Simulation summary

Cu5Pd6Cr (Cmmm) by r²SCAN -> (ρλ)_max (worst transport axis) 23.9 ×10⁻¹⁶ Ω m²
CuIrNi2 (Cmmm) by r²SCAN -> (ρλ)_max (worst transport axis) 8.17 ×10⁻¹⁶ Ω m², spin polarization P of the electric current 12 %
Ni4ZnSi (C2/m) by r²SCAN -> (ρλ)_max (worst transport axis) 9.87 ×10⁻¹⁶ Ω m²
rhombohedral Co7La2 by r²SCAN -> (ρλ)_max (worst transport axis) 42.1 ×10⁻¹⁶ Ω m², spin polarization P of the electric current 32 %
InZr4Se8 (R-3m) by r²SCAN+rVV10 -> (ρλ)_max (worst transport axis) 242 ×10⁻¹⁶ Ω m²
PdRh4La7 (Cm) by r²SCAN -> (ρλ)_max (worst transport axis) 27.6 ×10⁻¹⁶ Ω m²
VSi2 (Fddd) by r²SCAN -> (ρλ)_max (worst transport axis) 18.4 ×10⁻¹⁶ Ω m²
Cu8Pd (I4/mmm) by r²SCAN -> (ρλ)_max (worst transport axis) 11.2 ×10⁻¹⁶ Ω m²